Q: What does hybrid DFT (HSE06) give for the complex formed by an Al monovacancy and Ge replacing Al (VAl–GeAl) in AlN (aluminum nitride) (charge 0, spin 1, about C1 symmetry, nucleus: N with 3 Al at 1.87 to 1.88 Å, with the most spin)?
A: The a_iso(¹⁴N) is 15.0 MHz, the ¹⁴N anisotropic hyperfine constant b (A∥ = a + 2b) is 18.3 MHz, the ¹⁴N NQCC is 5.35 MHz, the ηQ is 0.04, the Voronoi atomic spin population ρ is 0.809 electrons and the l = 0 projected spin population in the atom's PAW sphere is 0.021 electrons.

Task: estimate the r²SCAN on HSE06 geometries result for the complex formed by P replacing N and As replacing N (PN–AsN) in GaN (gallium nitride) (charge +1, spin 1/2, about C1 symmetry, nucleus: N with 4 Ga at 1.92 to 1.97 Å, 3.32 Å from the atom with the most spin) (remark: in a test radical the isotropic part was over 25% off the all-electron value).
Answer: a_iso(¹⁴N) 12.2 MHz and ¹⁴N anisotropic hyperfine constant b (A∥ = a + 2b) 3.49 MHz

Q: What does PBEsol on HSE06 geometries give for the complex formed by Si replacing B and O replacing N (SiB–ON) in h-boron nitride (at the measured lattice, charge +1, spin 1/2, about Cs symmetry, nucleus: N with 2 B at 1.43 to 1.44 Å and 1 Si at 1.68 Å, 1.68 Å from the atom with the most spin, mean of 2 alike)?
A: The a_iso(¹⁴N) is 17.3 MHz, the ¹⁴N anisotropic hyperfine constant b (A∥ = a + 2b) is 3.63 MHz, the ¹⁴N NQCC is -1.21 MHz and the Voronoi atomic spin population ρ is 0.066 electrons.

Task: estimate the r²SCAN on HSE06 geometries result for Os on Si's site in β-Si3N4 in P63/m (charge +2, spin 1, about Cs symmetry, nucleus: N with 2 Si at 1.80 Å and 1 Os at 1.89 Å, 1.89 Å from the atom with the most spin) (remark: the ground state is unsure; in a test radical the isotropic part was over 25% off the all-electron value).
Answer: a_iso(¹⁴N) 6.51 MHz and ¹⁴N anisotropic hyperfine constant b (A∥ = a + 2b) 5.41 MHz

Q: What does DD-PBE0 on HSE06 geometries give for the complex formed by Ti replacing Hf and N replacing O (TiHf–NO) in ferroelectric orthorhombic hafnium oxide (charge 0, spin 1/2, on the O site with 3 Hf at a mean 2.10 Å, about C1 symmetry, nucleus: N with 1 Ti at 1.94 Å and 2 Hf at 2.26 Å, part of the defect and with the most spin) (remark: this charge is never the stable one; the electron may be partly the host's own)?
A: The a_iso(¹⁴N) is 20.1 MHz, the ¹⁴N anisotropic hyperfine constant b (A∥ = a + 2b) is 36.6 MHz, the ¹⁴N NQCC is 5.50 MHz and the Voronoi atomic spin population ρ is 0.836 electrons.

Q: What does DD-PBE0 on HSE06 geometries give for the complex formed by N replacing O and F replacing O (NO–FO) in zircon-type ZrSiO₄ (charge -1, spin 1/2, about Cs symmetry, nucleus: N with 1 Si at 1.63 Å and 2 Zr at 2.06 to 2.15 Å, part of the defect, 4.63 Å from the atom with the most spin) (remark: this charge is never the stable one)?
A: The a_iso(¹⁴N) is -0.03 MHz, the ¹⁴N anisotropic hyperfine constant b (A∥ = a + 2b) is 0.05 MHz, the ¹⁴N NQCC is 0.65 MHz and the Voronoi atomic spin population ρ is 0.000 electrons.